Computed values

| compound | space group | case | method | work function [eV] |
|---|---|---|---|---|
| Pd13Ni2 | P-1 | (100) surface, 9.3 Å film | HSE06 | 4.78 |
| cubic LiNi2Si | Fm-3m, #225 | (110)-oriented surface, 5.8 Å thick film | HISS | 3.81 |
| tetragonal Fe2IrAl3 | P4/mmm, #123 | (110)-oriented surface, 6.2 Å thick film | mBEEF | 4.91 |
| orthorhombic Sc6Au5Ag | Cmmm, #65 | (010)-oriented surface, 21.5 Å thick film | r2SCAN+SOC | 3.69 |